{"compound": "(11-20)-oriented Pt3Pd2Zn4 surface", "space_group": "P-3m1, #164", "system": "slab thickness = 8.5 Å", "method": "r2SCAN", "work function φ [eV]": 4.88}
{"compound": "KNa2SbCl6", "space_group": "R3, #146", "system": "point defect K_i (q = 0), 30-atom supercell", "method": "MS0", "total magnetic moment per cell [μ_B]": 0.994, "maximum atom-resolved spin moment [μ_B]": 0.356}
{"compound": "Pb2RuBiO6", "system": "(001)-cut slab, ~8 Å thick, indexed on the ordered crystal's axes, outermost Pb replaced by Sr", "method": "LDA", "net spin moment [Bohr magnetons per atom]": 0.28}
{"compound": "MgV6P4", "space_group": "P-6m2, #187", "system": "point defect Se_P (6-fold site), on 1 of 12 sublattice sites", "method": "r2SCAN", "lattice parameter a [Å]": 7.281, "c-axis lattice parameter [Å]": 3.279, "doped-site bond distance d_avg, averaged over the 6 nearest neighbours [Å]": 2.510, "volume change per atom [%]": 0.822}
{"compound": "Co5Pt4Ni4", "space_group": "I4/m, #87", "method": "PBEsol", "DOS within ~0.4 eV of EF [states/eV per atom]": 1.200, "spin polarization near EF [%]": -51.73, "maximum atom-resolved spin moment [μ_B]": 1.818}
{"compound": "TaW2Re4", "space_group": "I4mm, #107", "method": "PBEsol", "DOS within ~0.4 eV of EF [states/eV per atom]": 0.787}
{"compound": "Ga2AlSb3", "space_group": "Pmm2", "system": "neutral Sb vacancy (site 1 of 4), 24-atom cell, from the pure elements", "method": "HSE06", "remark": "doubtful: it includes the strain energy of another functional's geometry", "ΔEf [eV]": 3.71}
{"compound": "Sn8As6SeS", "space_group": "Immm", "method": "SevenNet-0 (machine-learned potential)", "isotropic shear modulus μ (Hill approximation) [GPa]": 27.26, "polycrystalline Young's modulus (Hill) [GPa]": 68.67, "highest phonon frequency at q = 0 for the cell used in the calculation [cm^-1]": 138.4, "mixing energy relative to Sn4As3S and Sn4As3Se in the Cmmm structure [meV per atom]": 0.787, "Voigt-Reuss-Hill Poisson ratio ν_VRH": 0.259, "speed of sound (longitudinal, polycrystalline) [km/s]": 3.648}